crystal	method	result
oxygen on the Pt(111)-supported Ru monolayer following 30 L O2 exposure at 200 K	kinetic Monte Carlo on r2SCAN (VASP)	O coverage 0.57 ML
substitutional Ga on Si site 1 (3 Ge and 1 Si neighbors) in layer 3 of the a-Ti0.50(Si,Ge)0.50/Si0.5Ge0.5 interface (sample 4)	HSE06 + SOC	impurity segregation energy from the bulk -0.85 eV; change in n-type Schottky barrier height 0.318 eV
H3Si-NH2 bond activation by insertion of Al(CH3)	CCSD(T) (Psi4, basis: cc-pV(T+d)Z)	energy of reaction -160.77 kJ mol⁻¹
Ru(10-11) GB with O_i at site 1	r2SCAN (VASP, on a learned potential's structure, cutoff ev: 450, mesh ang: 32, semicore: True)	GB segregation energy E_seg per defect -1.25 eV
a-Co0.50Si0.50/Si interface model 2 with P_Si in plane 2 (site 1, 4 Si in the first shell)	r2SCAN (VASP, relaxed)	impurity segregation energy from the bulk -0.84 eV; change in n-type Schottky barrier height -0.320 eV; dopant-induced volume change ΔV -1.45 Å3
a Σ9(221) grain boundary in Cu with its roomy atom taken out	LDA (CP2K, unrelaxed, basis: double-ζ polarised, mesh ang: 28, transmission mesh ang: 130)	specific grain boundary resistance 0.436 fΩ m²
S-segregated Σ5(310) boundary in Cu (interstitial position 1)	r2SCAN	volume expansion per unit boundary area 0.894 angstrom; specific grain boundary resistance 0.917 fΩ m²
S_Ge at the a-Ti0.33(Si,Ge)0.67/Si0.5Ge0.5 contact (plane 5, site 3, 1 Ge + 3 Si neighbours, sample 4)	r2SCAN	dopant-induced volume change ΔV 4.34 Å3; residual energy (dopant removed) 0.0015 eV; absolute value of the volume change that persists after the dopant is removed 0.21 Å3
oxygen on the Ir(111)-supported Rh monolayer following 30 L O2 exposure at 400 K	BEEF-vdW (VASP)	differential E_ads(O) at final coverage -1.34 eV; ⟨E_ads(O)⟩ -1.58 eV
C_Si in the film at the a-Ti0.50Si0.50/Si interface (sample 18, site 12, neighbors: 8 Ti, 1 Si)	r2SCAN (our DFT code, on VASP's structure, force limit: 0.01)	impurity segregation energy from the bulk 0.49 eV; change in n-type Schottky barrier height -0.003 eV
As hopping along O-Si⁴⁺-O at a Si(111)/SiO2 interface, model A (around 14: Si-O-Si 139° and 118°) at -0.1% strain	r2SCAN (CP2K, on a learned potential's structure, spin orbit: False)	formation energy with the atom's chemical potential taken in crystalline Si 5.93 eV
As_Ge at the a-Ti0.50(Si,Ge)0.50/Si0.5Ge0.5 contact (plane 5, site 3, 3 Ge + 1 Si neighbours, sample 9)	r2SCAN	dopant-induced volume change ΔV 4.88 Å3; residual energy (dopant removed) 0.00037 eV; absolute value of the volume change that persists after the dopant is removed 0.53 Å3
oxygen adlayer on an Ir(ML)/Ir/Ru(0001) stack subjected to -4.2% strain	r2SCAN (VASP, free layers: 2, k points: 12, layers: 4, spin orbit: False)	ΔE_ads(O, θ = 1/4 ML) -1.52 eV; perpendicular O vibrational frequency at 1/4 ML 569 cm^-1
Ru GB (20-21) with interstitial impurities (S at site 1, O at site 3)	r2SCAN	volume expansion per unit boundary area 0.841 angstrom; specific grain boundary resistance 0.897 fΩ m²
a-Ti0.50Si0.50/Si interface model 14 with B_Si in plane 2 (site 1, 4 Si in the first shell)	r2SCAN (VASP, unrelaxed, cells: 4, k points: 2)	impurity segregation energy from the bulk -0.73 eV; change in n-type Schottky barrier height 0.172 eV
Mo Σ9(114) GB with O and C interstitials at sites 1 and 3, respectively	r2SCAN (VASP, on a learned potential's structure, cutoff ev: 450, mesh ang: 32, semicore: True)	GB segregation energy E_seg per defect -1.93 eV; grain boundary energy -0.81 J/m²
Mo Σ5(210) grain boundary with substitutional C at the tight site	r2SCAN (our DFT code, on a learned potential's structure, mesh ang: 32)	GB segregation energy E_seg per defect -2.41 eV
Ru (20-21) grain boundary with substitutional C at the loose site	r2SCAN (VASP, on a learned potential's structure, cutoff ev: 450, mesh ang: 32, semicore: True)	GB segregation energy E_seg per defect 1.21 eV; grain boundary energy 1.84 J/m²
atomic oxygen on the Zr(0001) surface following a 870 L O2 exposure at 250 K	kinetic Monte Carlo on r2SCAN (VASP)	O coverage 1 ML
a (10-11) grain boundary in Ru with Cl in hole 2	LDA (VASP, on a learned potential's structure, mesh ang: 32)	GB segregation energy E_seg per defect -1.19 eV; grain boundary energy -0.82 J/m²
Σ9(114) grain boundary in Mo with substitutional S at the loose site	PET-MAD (a learned potential, grain ang: 18, relaxed ang: 12)	GB segregation energy E_seg per defect -1.38 eV; grain boundary energy 0.8 J/m²; volume expansion per unit boundary area 1.26 angstrom
Σ11(113) grain boundary in Ir with Si at interstitial site 1 and B at interstitial sites 2 and 3 (2-fold supercell)	r2SCAN	GB segregation energy E_seg per defect -0.71 eV; grain boundary energy -0.79 J/m²; volume expansion per unit boundary area 1.33 angstrom; specific grain boundary resistance 1.063 fΩ m²
a (10-14) grain boundary in Ru with S for its roomy atom	r2SCAN (VASP, on a learned potential's structure, cutoff ev: 450, mesh ang: 32, semicore: True)	GB segregation energy E_seg per defect -1.44 eV; grain boundary energy 1.03 J/m²
substitutional P on Si site 21, coordinated by 6 Ti, 1 Ge and 1 Si, in the amorphous layer at the Ti0.50(Si,Ge)0.50/Si0.5Ge0.5 interface (wide sample 3)	HSE06 + SOC	impurity segregation energy from the bulk -0.91 eV; change in n-type Schottky barrier height -0.007 eV